Calculated properties

In the lab, BaTiO3 (P4mm) shows a band gap of 3.3 eV (n-type). At the hybrid DFT (HSE06) level, orthorhombic perovskite BaTiO₃ shows a calculated band-gap energy of 3.56 eV.

At the MACE-MPA-0+D3(BJ) (machine-learned potential) level, Sc₂GaAlO₆ (scandium gallium aluminum oxide) [R3, rhombohedral] shows a frequency of the lowest Γ-point optical mode (negative values denote imaginary frequencies) of 191.9 1/cm.